First-principles data

SrCaLaBiO6 (P-4n2) | r2SCAN | Bi 6p orbital occupancy per atom 1.1 | centroid of the occupied Bi 6p PDOS (E_VBM = 0) -3.50 eV | O 2p orbital occupancy per atom 5.1 | centroid of the occupied O 2p PDOS (E_VBM = 0) -1.41 eV
GdCl3 (Cmcm) | r2SCAN+rVV10 | average partial charge on gadolinium by Bader partitioning 2.11 e | average partial charge on chlorine by Bader partitioning -0.70 e
CoNi2 (I4/mmm) | r2SCAN | CIE L* 84 | a* value 0.00 | colour coordinate b* -1 | CIELAB chroma C* 1
Y2GeRuO8 (C2) | r2SCAN | largest on-site spin moment (sphere-integrated) 0.86 μB
Sc3HfNi2 (Pmc21) | r2SCAN | cell volume per atom 18 Å3/atom
NiFe2(PO4)2 (P21/c) | r2SCAN+U | dE_g/dP -8.0 meV/GPa | calculated bandgap volume deformation potential αV 0.77 eV | calculated direct-gap volume deformation potential aV 0.68 eV | d(log moment)/d(log volume) 0.05 | inverse volume compressibility 96.9 GPa
La5Fe2Ag (I4/mcm) | r2SCAN | formation enthalpy 0.1 eV atom⁻¹
C30H24N10O2 (P-1) | r2SCAN | non-SOC r2SCAN band gap 2.10 eV
NiPd4Al (Cmmm) | r2SCAN | Ni 3d orbital occupancy per atom 8.7 | occupied Ni 3d band centre relative to EF -1.94 eV | Pd 4d orbital occupancy per atom 9.4 | occupied Pd 4d band centre relative to EF -3.03 eV | Al 3p orbital occupancy per atom 2.1 | occupied Al 3p band centre relative to EF -4.22 eV
Ag3Au3In (P63/m) | r2SCAN | bulk modulus K 117 GPa
CaMnO2 (P4/mmm) | r2SCAN+U | E_above_hull 42 meV per atom | ρ 4.27 g/cc
FrFeVF6 (Imma) | r2SCAN+U | largest on-site spin moment (sphere-integrated) 3.45 μB | energy of the lowest competing magnetic order relative to the lowest altermagnetic order -0.1 meV per magnetic atom
CaNi3Ge2 (P63/mmc) | r2SCAN | cell volume per atom 16 Å3/atom
Fe2Ge (Pnma) | r2SCAN | magnetisation μ0M 1.52 T | spin polarization of the density of states at the Fermi level -38 %
CeCu2P2 (P-3m1) | r2SCAN shifted to the HSE06 gap | refractive index at 589 nm (E ⊥ c) 4.97 | RI at 589 nm (along c) 5.89
BaCuTeO6 (P312) | r2SCAN | effective mass of holes in the a–b plane 7.2 mₑ | effective hole mass along the crystallographic c axis 7.0 mₑ